rhombohedral ordered Cd₀.₈Zn₀.₂Te (R3m) was studied in AMSET without the carriers' screening of phonons (r2SCAN's bands fitted to HSE06's, with spin-orbit coupling), where its polar optical phonon (POP) fraction of intrinsic electron scattering at 300 K equals 97 %, its ratio of the maximum n-type power factor along the best axis to the worst-axis power factor at the same carrier concentration (AMSET, 300 K) equals 1.2, its AMSET-calculated best-axis power factor (PF) at 300 K, maximized over electron concentration equals 3.5 μW/(cm K²), its n-type electrical conductivity from AMSET at a carrier density of 10¹⁹ cm⁻³ and T = 300 K equals 435 S/cm and its electron mobility at n = 10¹⁹ cm⁻³ and 300 K (AMSET) equals 272 cm² V⁻¹ s⁻¹.

chalcopyrite-type ZnGeP₂ was studied in AMSET without the carriers' screening of phonons (r2SCAN's bands fitted to HSE06's, with spin-orbit coupling), where its polar optical phonon (POP) fraction of intrinsic electron scattering at 300 K equals 94 %, its ratio of the maximum n-type power factor along the best axis to the worst-axis power factor at the same carrier concentration (AMSET, 300 K) equals 1.6, its AMSET-calculated best-axis power factor (PF) at 300 K, maximized over electron concentration equals 41.7 μW/(cm K²), its n-type electrical conductivity from AMSET at a carrier density of 10¹⁹ cm⁻³ and T = 300 K equals 331 S/cm and its electron mobility at n = 10¹⁹ cm⁻³ and 300 K (AMSET) equals 206 cm² V⁻¹ s⁻¹.

Within AMSET without the carriers' screening of phonons (r2SCAN's bands fitted to HSE06's, with spin-orbit coupling), ZnInGaTe4 (I-4) is found to have a polar optical phonon (POP) fraction of intrinsic electron scattering at 300 K of 94 %, a ratio of the maximum n-type power factor along the best axis to the worst-axis power factor at the same carrier concentration (AMSET, 300 K) of 1.9, an AMSET-calculated best-axis power factor (PF) at 300 K, maximized over electron concentration of 18.8 μW/(cm K²), an n-type electrical conductivity from AMSET at a carrier density of 10¹⁹ cm⁻³ and T = 300 K of 174 S/cm and an electron mobility at n = 10¹⁹ cm⁻³ and 300 K (AMSET) of 109 cm² V⁻¹ s⁻¹.

trigonal ordered MoTe₀.₅Se₁.₅ (P3m1) was studied in AMSET without the carriers' screening of phonons (r2SCAN's bands fitted to HSE06's, with spin-orbit coupling), where its polar optical phonon (POP) fraction of intrinsic electron scattering at 300 K equals 40 %, its ratio of the maximum n-type power factor along the best axis to the worst-axis power factor at the same carrier concentration (AMSET, 300 K) equals 1.1, its AMSET-calculated best-axis power factor (PF) at 300 K, maximized over electron concentration equals 39.4 μW/(cm K²), its n-type electrical conductivity from AMSET at a carrier density of 10¹⁹ cm⁻³ and T = 300 K equals 172 S/cm and its electron mobility at n = 10¹⁹ cm⁻³ and 300 K (AMSET) equals 107 cm² V⁻¹ s⁻¹.

Within AMSET without the carriers' screening of phonons (r2SCAN's bands fitted to HSE06's, with spin-orbit coupling), rhombohedral Bi₂TeS₂ (R3̄m) is found to have a polar optical phonon (POP) fraction of intrinsic electron scattering at 300 K of 98 %, a ratio of the maximum n-type power factor along the best axis to the worst-axis power factor at the same carrier concentration (AMSET, 300 K) of 9.4, an AMSET-calculated best-axis power factor (PF) at 300 K, maximized over electron concentration of 5.3 μW/(cm K²), an n-type electrical conductivity from AMSET at a carrier density of 10¹⁹ cm⁻³ and T = 300 K of 340 S/cm and an electron mobility at n = 10¹⁹ cm⁻³ and 300 K (AMSET) of 212 cm² V⁻¹ s⁻¹.

monoclinic ZnBe₂Te₃ (Cc) was studied in AMSET without the carriers' screening of phonons (r2SCAN's bands fitted to HSE06's, with spin-orbit coupling), where its polar optical phonon (POP) fraction of intrinsic electron scattering at 300 K equals 86 %, its ratio of the maximum n-type power factor along the best axis to the worst-axis power factor at the same carrier concentration (AMSET, 300 K) equals 1.2, its AMSET-calculated best-axis power factor (PF) at 300 K, maximized over electron concentration equals 18.4 μW/(cm K²), its n-type electrical conductivity from AMSET at a carrier density of 10¹⁹ cm⁻³ and T = 300 K equals 136 S/cm and its electron mobility at n = 10¹⁹ cm⁻³ and 300 K (AMSET) equals 85 cm² V⁻¹ s⁻¹.

CaB2C6 (Fmm2) was studied in AMSET without the carriers' screening of phonons (r2SCAN's bands fitted to HSE06's, with spin-orbit coupling), where its polar optical phonon (POP) fraction of intrinsic electron scattering at 300 K equals 94 %, its ratio of the maximum n-type power factor along the best axis to the worst-axis power factor at the same carrier concentration (AMSET, 300 K) equals 4.4, its AMSET-calculated best-axis power factor (PF) at 300 K, maximized over electron concentration equals 17.1 μW/(cm K²), its n-type electrical conductivity from AMSET at a carrier density of 10¹⁹ cm⁻³ and T = 300 K equals 239 S/cm and its electron mobility at n = 10¹⁹ cm⁻³ and 300 K (AMSET) equals 149 cm² V⁻¹ s⁻¹.

Within AMSET without the carriers' screening of phonons (r2SCAN's bands fitted to HSE06's, with spin-orbit coupling), tetragonal Cu₂MgSnTe₄ (I4̄2m) is found to have a polar optical phonon (POP) fraction of intrinsic electron scattering at 300 K of 89 %, a ratio of the maximum n-type power factor along the best axis to the worst-axis power factor at the same carrier concentration (AMSET, 300 K) of 1.4, an AMSET-calculated best-axis power factor (PF) at 300 K, maximized over electron concentration of 19.8 μW/(cm K²), an n-type electrical conductivity from AMSET at a carrier density of 10¹⁹ cm⁻³ and T = 300 K of 444 S/cm and an electron mobility at n = 10¹⁹ cm⁻³ and 300 K (AMSET) of 277 cm² V⁻¹ s⁻¹.

Within AMSET without the carriers' screening of phonons (r2SCAN's bands fitted to HSE06's, with spin-orbit coupling), tetragonal Ag₂ZnSiTe₄ (I4̄) is found to have a polar optical phonon (POP) fraction of intrinsic electron scattering at 300 K of 87 %, a ratio of the maximum n-type power factor along the best axis to the worst-axis power factor at the same carrier concentration (AMSET, 300 K) of 1.6, an AMSET-calculated best-axis power factor (PF) at 300 K, maximized over electron concentration of 12.9 μW/(cm K²), an n-type electrical conductivity from AMSET at a carrier density of 10¹⁹ cm⁻³ and T = 300 K of 254 S/cm and an electron mobility at n = 10¹⁹ cm⁻³ and 300 K (AMSET) of 159 cm² V⁻¹ s⁻¹.

tetragonal Al₂TeSe₄ (I4/m) was studied in AMSET without the carriers' screening of phonons (r2SCAN's bands fitted to HSE06's, with spin-orbit coupling), where its polar optical phonon (POP) fraction of intrinsic electron scattering at 300 K equals 95 %, its ratio of the maximum n-type power factor along the best axis to the worst-axis power factor at the same carrier concentration (AMSET, 300 K) equals 2.2, its AMSET-calculated best-axis power factor (PF) at 300 K, maximized over electron concentration equals 8.9 μW/(cm K²), its n-type electrical conductivity from AMSET at a carrier density of 10¹⁹ cm⁻³ and T = 300 K equals 31 S/cm and its electron mobility at n = 10¹⁹ cm⁻³ and 300 K (AMSET) equals 19 cm² V⁻¹ s⁻¹.

rhombohedral BiScS₃ (R3c) was studied in AMSET without the carriers' screening of phonons (r2SCAN's bands fitted to HSE06's, with spin-orbit coupling), where its polar optical phonon (POP) fraction of intrinsic electron scattering at 300 K equals 89 %, its ratio of the maximum n-type power factor along the best axis to the worst-axis power factor at the same carrier concentration (AMSET, 300 K) equals 2.0, its AMSET-calculated best-axis power factor (PF) at 300 K, maximized over electron concentration equals 4.0 μW/(cm K²), its n-type electrical conductivity from AMSET at a carrier density of 10¹⁹ cm⁻³ and T = 300 K equals 21 S/cm and its electron mobility at n = 10¹⁹ cm⁻³ and 300 K (AMSET) equals 13 cm² V⁻¹ s⁻¹.

Within AMSET without the carriers' screening of phonons (r2SCAN's bands fitted to HSE06's, with spin-orbit coupling), MgZn2S3 (Cmc21) is found to have a polar optical phonon (POP) fraction of intrinsic electron scattering at 300 K of 90 %, a ratio of the maximum n-type power factor along the best axis to the worst-axis power factor at the same carrier concentration (AMSET, 300 K) of 1.1, an AMSET-calculated best-axis power factor (PF) at 300 K, maximized over electron concentration of 2.2 μW/(cm K²), an n-type electrical conductivity from AMSET at a carrier density of 10¹⁹ cm⁻³ and T = 300 K of 144 S/cm and an electron mobility at n = 10¹⁹ cm⁻³ and 300 K (AMSET) of 90 cm² V⁻¹ s⁻¹.